Computed values

According to r2SCAN, LiAgSe [#70] has an electron effective mass of 0.29 m₀.
According to r2SCAN, CuInAl4S8 [#160] has an electron effective mass of 0.48 m₀.